Crystal, Symmetry, Case, Functional, Result
Sc2PdTe2, No. 139, -, r²SCAN+rVV10, mass density 6.26 g cm⁻³; cohesive energy 4.60 eV/atom; DOS(E_F) 0.505 per eV per atom
Ba3PO4N(100) surface, No. 14, -, r2SCAN meta-GGA, IE (semilocal DFT) 2.85 eV; χ (semilocal DFT) -0.92 eV
BeAg24Ca7F48(010) surface, No. 8, -, r2SCAN meta-GGA, electron work function 5.8 eV
Mo3Al2N6(11-22) surface, No. 182, -, r2SCAN meta-GGA, E_surf 2.8 J m⁻²
Ni23Y6, No. 225, -, r2SCAN meta-GGA, heat of formation -0.3 eV/atom
copper(I) hexafluoroantimonate (CuSbF6), No. 206, -, r2SCAN meta-GGA, mass density 4.97 g cm⁻³; E_compound − E_competing phases 104 meV atom⁻¹; cohesive energy 3.60 eV/atom; DOS(E_F) 0.11 per eV per atom
Hf3Co4Be7Si, Fm-3m, (311) surface, r2SCAN meta-GGA, E_surf 2.4 J m⁻²
InMo5B5, No. 119, -, r2SCAN meta-GGA, mass density 8.42 g cm⁻³; E_compound − E_competing phases 14 meV atom⁻¹; cohesive energy 6.05 eV/atom; DOS(E_F) 0.32 per eV per atom